We ran RPBE ΔSCF on r²SCAN+rVV10 geometries on a Se atom (bonded to 4 Mo of the surface) of reacted H2Se (split into Se (on Mo) and 2 × H (on Mo)) on Mo(110) (clean surface) (coverage 0.89 per nm²) (remark: its lab check passed, but had no case like this; its calibration, in a metal, may not carry over; other products may be lower) and found that its Se 3d5/2 XPS peak position on a Fermi-referenced binding-energy scale calibrated with one measured line is 54.06 eV. We ran r²SCAN ΔSCF on r²SCAN+rVV10 geometries on a Se atom (bonded to 2 H, and to Ni of the surface) of intact adsorbed H2Se on clean NiSi(010) surface (indexed in Pnma with b as the shortest axis) (coverage 0.89 per nm²) (remark: its lab check passed, but had no case like this; the thin slab distorts; the surface is metastable, as it has a lower form; its calibration, in a metal, may not carry over; at best metastable, as a reacted form is lower) and found that its Se 3d5/2 XPS peak position on a Fermi-referenced binding-energy scale calibrated with one measured line is 56.00 eV. We ran PBEsol ΔSCF on r²SCAN+rVV10 geometries on a Se atom (bonded to 2 H, and to Ir of the surface) of intact adsorbed H2Se on Ir(111) surface with a 1/4 ML (2×2) oxygen overlayer in fcc hollow sites (coverage 0.98 per nm²) (remark: its lab check passed, but had no case like this; its calibration, in a metal, may not carry over) and found that its Se 3d5/2 XPS peak position on a Fermi-referenced binding-energy scale calibrated with one measured line is 55.77 eV.